Calculations on Ga2IrMn2Ni3 in P-4m2, #115 with mBEEF (remark: doubtful: it includes the strain energy of another functional's geometry) yield a heat of formation of -0.45 eV/atom. With PBEsol, we obtain for CaLaIr3Rh in R-3m a volume of 18.0 Å^3/atom.